crystal; space group; case; method; result
Ca₂SnGeN₄; I4̄; -; PBEsol; "density 4.77 g/cm³; energy above competing phases 44 meV/atom"
Y4Hf6Ga2N5; C2/m; -; r²SCAN; volume 16.7 Å³ per atom
NaTa3N4; P63/mmc; no spin; r²SCAN; computed band gap 0.00 eV
B15PN16; P-3m1; -; HSE06+D3; "density 2.15 g/cm³; energy above competing phases 77 meV/atom"